{"compound": "Pb2CdSnSe4", "space_group": "Cmmm", "method": "PET-MAD-S 1.6 (machine-learned potential)", "polycrystalline shear modulus in the Voigt-Reuss-Hill approximation [GPa]": 23.79, "modulus of elasticity (Hill average) [GPa]": 61.79, "ν_VRH": 0.299, "polycrystalline P-wave velocity [km/s]": 3.377, "transverse sound velocity v_t of the polycrystalline aggregate [km/s]": 1.810, "Debye temperature derived from elastic moduli [K]": 199.4}
{"compound": "germanium-III", "method": "GFN1-xTB (tight binding)", "polycrystalline shear modulus in the Voigt-Reuss-Hill approximation [GPa]": 38.23, "modulus of elasticity (Hill average) [GPa]": 94.30, "elastic tensor component C11 [GPa]": 137.2, "elastic tensor component C12 [GPa]": 32.43, "elastic tensor component C13 [GPa]": 32.17, "elastic tensor component C33 [GPa]": 79.44, "experiment": "Ge (Fd-3m): shear modulus 56.46 GPa, Young's modulus 138 GPa"}
{"compound": "Ca2LaBiO6", "space_group": "R-3", "method": "GGA-PBEsol", "polycrystalline shear modulus in the Voigt-Reuss-Hill approximation [GPa]": 55.71, "modulus of elasticity (Hill average) [GPa]": 143.3, "elastic tensor component C11 [GPa]": 209.4, "elastic tensor component C12 [GPa]": 95.04, "elastic tensor component C13 [GPa]": 66.22}
{"compound": "Zr3Nb5Si8", "space_group": "Pm", "method": "PET-MAD-S 1.6 (machine-learned potential)", "polycrystalline shear modulus in the Voigt-Reuss-Hill approximation [GPa]": 104.6, "modulus of elasticity (Hill average) [GPa]": 259.5, "ν_VRH": 0.240, "polycrystalline P-wave velocity [km/s]": 7.012, "transverse sound velocity v_t of the polycrystalline aggregate [km/s]": 4.099, "Debye temperature derived from elastic moduli [K]": 536.5}
{"compound": "CaBi3Fe3TiO12", "space_group": "R3", "method": "MACE-MPA-0 (machine-learned potential)", "polycrystalline shear modulus in the Voigt-Reuss-Hill approximation [GPa]": 49.76, "modulus of elasticity (Hill average) [GPa]": 128.8, "elastic tensor component C11 [GPa]": 226.5, "elastic tensor component C12 [GPa]": 113.5, "elastic tensor component C13 [GPa]": 46.00, "elastic tensor component C33 [GPa]": 136.1}
{"compound": "AuSnCo6In4", "space_group": "P3m1", "method": "MACE-MPA-0 (machine-learned potential)", "polycrystalline shear modulus in the Voigt-Reuss-Hill approximation [GPa]": 18.46, "modulus of elasticity (Hill average) [GPa]": 51.73, "elastic tensor component C11 [GPa]": 134.5, "elastic tensor component C12 [GPa]": 99.10, "elastic tensor component C13 [GPa]": 62.94, "elastic tensor component C33 [GPa]": 97.18}
{"compound": "L12 ZrPt3", "space_group": "Pm-3m", "method": "SevenNet-l3i5 (machine-learned potential)", "polycrystalline shear modulus in the Voigt-Reuss-Hill approximation [GPa]": 66.15, "modulus of elasticity (Hill average) [GPa]": 180.5, "elastic tensor component C11 [GPa]": 297.8, "elastic tensor component C12 [GPa]": 183.1, "elastic tensor component C44 [GPa]": 72.78, "ν_VRH": 0.364}
{"compound": "Fe7Pt", "space_group": "Pmmm", "method": "EAM (force field)", "polycrystalline shear modulus in the Voigt-Reuss-Hill approximation [GPa]": 86.45, "modulus of elasticity (Hill average) [GPa]": 226.7, "ν_VRH": 0.311, "polycrystalline P-wave velocity [km/s]": 5.488, "transverse sound velocity v_t of the polycrystalline aggregate [km/s]": 2.874, "Debye temperature derived from elastic moduli [K]": 422.6}
{"compound": "Co5PdGe3", "space_group": "Amm2", "method": "MACE-MPA-0 (machine-learned potential)", "polycrystalline shear modulus in the Voigt-Reuss-Hill approximation [GPa]": 61.37, "modulus of elasticity (Hill average) [GPa]": 164.1, "ν_VRH": 0.337, "polycrystalline P-wave velocity [km/s]": 5.266, "transverse sound velocity v_t of the polycrystalline aggregate [km/s]": 2.613, "Debye temperature derived from elastic moduli [K]": 374.2}
{"compound": "ZrPd3", "space_group": "Pm-3m", "system": "in the unit cell of YPd3", "method": "rev-vdW-DF2", "remark": "doubtful: differences from other cells or methods may come from unequal k-meshes, smearings or other settings", "polycrystalline shear modulus in the Voigt-Reuss-Hill approximation [GPa]": 64.38, "modulus of elasticity (Hill average) [GPa]": 165.2, "elastic tensor component C11 [GPa]": 196.0, "elastic tensor component C12 [GPa]": 92.12, "elastic tensor component C44 [GPa]": 74.33}
{"compound": "Mg2NbO3", "space_group": "P-3m1", "method": "PET-OMat-S (machine-learned potential)", "polycrystalline shear modulus in the Voigt-Reuss-Hill approximation [GPa]": 130.5, "modulus of elasticity (Hill average) [GPa]": 317.5, "elastic tensor component C11 [GPa]": 356.1, "elastic tensor component C12 [GPa]": 125.6, "elastic tensor component C13 [GPa]": 80.90, "elastic tensor component C33 [GPa]": 390.6}
{"compound": "Ba4Pd", "space_group": "Pm-3m", "method": "MACE-MPA-0 (machine-learned potential)", "polycrystalline shear modulus in the Voigt-Reuss-Hill approximation [GPa]": 6.90, "modulus of elasticity (Hill average) [GPa]": 17.98, "elastic tensor component C11 [GPa]": 27.45, "elastic tensor component C12 [GPa]": 9.09, "elastic tensor component C44 [GPa]": 5.69, "ν_VRH": 0.303}